Simulation summary

bare Ru(0001), Cl atom (bonded to Hf, and to 2 Ru of the surface; one of 2 alike) of intact adsorbed HfCp2Cl2, coverage 0.99 per nm² by r²SCAN on r²SCAN+rVV10 geometries (remark: at best metastable, as a reacted form is lower) -> Bader atomic charge q(Cl) in the electronic ground state -0.60 e, Cl Bader charge (core-hole state, incl. hole charge) -0.10 e, Bader electrons gained by the adsorbate upon core-hole creation (overestimates the charge transfer) 0.60